First-principles data

formula & symmetry & theory & remark & result \\
\hline
FeSbO$_4$ & Pnc2 & r²SCAN+rVV10 & - & largest atomic moment 3.84 μB; magnetisation 0.00 T; lead of parallel spins over the best other order -125 meV per magnetic atom \\
UIr2As2 & P4/nmm & PBE & - & largest atomic moment 2.15 μB; magnetisation 0.00 T; size of the spin polarisation at Fermi level 0.0 %; lead of parallel spins over the best other order 0.0 meV per magnetic atom \\
KCoO2 & C2/c & r²SCAN+U & - & largest atomic moment 2.68 μB; magnetisation 0.00 T; lead of parallel spins over the best other order -74.8 meV per magnetic atom \\
anti-Th3P4-type Bi$_3$Sm$_4$ & - & r2SCAN & 4f moments left out & largest atomic moment 0.31 μB; magnetisation 0.14 T; size of the spin polarisation at Fermi level 18 %; lead of parallel spins over the best other order 14 meV per magnetic atom \\
NiO$_3$H$_3$ & C2 & r²SCAN+U+rVV10 & - & largest atomic moment 1.70 μB; magnetisation 0.00 T; lead of parallel spins over the best other order -1 meV per magnetic atom \\
MoKCl$_3$ & C2/c & r²SCAN+U & - & largest atomic moment 2.76 μB; magnetisation 0.00 T; lead of parallel spins over the best other order -28 meV per magnetic atom \\
RuMnLa$_2$O$_6$ & P2$_1$/c & r2SCAN & the magnetic order is undecided & largest atomic moment 3.31 μB; magnetisation 0.28 T; size of the spin polarisation at Fermi level 100 %; lead of parallel spins over the best other order -12 meV per magnetic atom \\
GdN$_3$H$_6$ & P6$_3$/m & r²SCAN+rVV10 & the magnetic order is undecided & largest atomic moment 6.93 μB; magnetisation 1.05 T; lead of parallel spins over the best other order 0.0 meV per magnetic atom \\